Calculated properties

| crystal | symmetry | theory | electronic DOS in a window of about ±0.4 eV centered on the Fermi energy [states/eV per atom] | mixing enthalpy with respect to I4mm Sr2CuO2ClI and I4mm Sr2CuO2BrI [meV per atom] |
|---|---|---|---|---|
| Sr4Cu2O4BrClI2 | Amm2 | DFT-r2SCAN | 0.139 | 1.235 |